{"compound": "Mn3MgN", "space_group": "Pm-3m", "method": "DFT-r2SCAN", "incompressibility [GPa]": 112}